With HSE, we obtain for a nearest-neighbor Nᵢ–Sn(Si) pair in c-elemental silicon (charge 0, spin 1/2, about Cs symmetry, nucleus: Si with 3 Si at 2.34 to 2.37 Å and 1 Sn at 2.64 Å, 5.77 Å from the atom with the most spin) (remark: sensitive to the k-mesh; the isotropic part lacks core polarization) an A_iso(²⁹Si) of -97.8 MHz and an axial spin-dipolar term b of the ²⁹Si A-tensor (A∥ = a_iso + 2b) of -8.78 MHz. With DD-PBE0 on HSE06 geometries, we obtain for F on C's site next to a vacancy of Si in 4H-SiC [P63mc] (4H polytype, charge +1, spin 1, on the hexagonal site of Si and the quasi-cubic site of C, about Cs symmetry, nucleus: Si with 4 C at 1.82 to 1.90 Å, 1.82 Å from the atom with the most spin) (remark: the isotropic part lacks core polarization) an A_iso(²⁹Si) of 10.7 MHz and an axial spin-dipolar term b of the ²⁹Si A-tensor (A∥ = a_iso + 2b) of -0.63 MHz.